Within r2SCAN, a Zn atom (bonded to 4 O; 3.14 Å from the defect) at interstitial H (charge -1; as a hydroxyl; nearest metals Ga at 2.4 Å, In at 2.5 Å, In at 2.7 Å, In at 2.9 Å and In at 3.1 Å) in amorphous form of InGaZnO4 (remark: not checked against measurements; a learned potential made the glass; metals trap two of the electrons, and in HSE06 such forms are almost never as stable as charge +1; includes a lasting rearrangement of the glass; without the cell's charged background, about 0.2 eV higher per unit of positive charge; with the core hole its sign may differ) is found to have an initial-state Zn 1s core-level shift (CLS) from the mean Zn binding energy in the defect-free film of -0.02 eV and an initial-state Zn 1s core-level binding energy shift relative to the same atom in the defect-free structure of -0.08 eV.